| Compound | Symmetry | Case | Functional | Bader charge on Ir for defect charge state q = -2 [e] |
|---|---|---|---|---|
| rhombohedral YOF | No. 166 | iridium at the yttrium position | r²SCAN | 0.47 |